First-principles data

Within GGA-PBE, a CoMnNiPd(110) slab (Pmm2) (8.5 Å film) (remark: doubtful: it includes the strain energy of another functional's geometry) is found to have a specific surface energy of 1.86 J m-2.

Ga substituting for Zn (site 2 of 4) in CdZn4S4Te (Cm) (1 in 12) was studied in GGA-PBE, where its a-axis length equals 7.008 angstrom, its b equals 4.046 angstrom, its unit-cell edge length c equals 16.71 angstrom, its average bond length at the dopant site (4 nearest neighbors) equals 2.612 angstrom and its change in average atomic volume equals 1.429 %.

An atomically thin sheet of PdS₆Ta₂ (C2/m) (1 layer) was studied in PBE+D3(BJ), where its cleavage energy E_cl equals 0.52 J m-2.

Within PBE+D3(BJ), an atomically thin sheet of CdI2-type PtSe₂ (3 layers) is found to have a work function of 4.66 eV.

a NiZr₂(101) slab (I4/mcm) (8.0 Å film) was studied in GGA-PBEsol, where its mean density of states in a window of roughly ±0.2 eV centred on E_F equals 1.228 states/eV per atom.

Measurements on WN (δ, WC-type, P-6m2) find a formation enthalpy of -24.5 kJ/mol (298 K). WN (P63mc) was studied in MACE-MPA-0 (machine-learned potential), where its E_form equals -0.16 eV/atom.

C₄Nb₃Zr (R3̄m) was studied in GGA-PBE, where its mean density of states in a window of roughly ±0.4 eV centred on E_F equals 0.333 states/eV per atom.

Hf2NbCN2 (Pmm2) was studied in r²SCAN, where its mean density of states in a window of roughly ±0.4 eV centred on E_F equals 0.281 states/eV per atom.

Ir substituting for Pt (Ir_Pt) in PtSi₂Zr (Pmn2₁) (1 in 8) was studied in GGA-PBEsol, where its mean density of states in a window of roughly ±0.4 eV centred on E_F equals 0.342 states/eV per atom.

GeSiTi (Fdd2) was studied in PET-OMAD-S (machine-learned potential), where its E_form equals -0.58 eV/atom.

HfSnO4 (P21/c) was studied in HSE06@PBE, where its computed bandgap equals 4.35 eV.

Within HSE, GeSi₁₁ (Pmm2) is found to have a computed largest energy gap near the Fermi level of 1.276 eV and a computed E_LUMO − E_HOMO of 1.276 eV.

a CoFe₂Ni(001) slab (Cmcm) (4.0 Å film) was studied in GGA-PBEsol, where its net magnetization equals 2.02 μB per atom.

In experiments on the (110) surface of InSb (F-43m), the electron affinity is 4.59 eV (single crystal, (110) face, photoelectric threshold minus gap). Within vdW-DF-C09, the (110) surface of zinc-blende InSb (F-43m) (11.5 Å film) is found to have a CBM depth below vacuum of 3.88 eV.

The (001) surface of Ta2NbC3 (Immm) (9.4 Å film) was studied in r²SCAN, where its work function equals 3.96 eV.

AsBr₂Pb₂Rb (P6̄m2) was studied in HSEsol, where its computed bandgap equals 0.44 eV.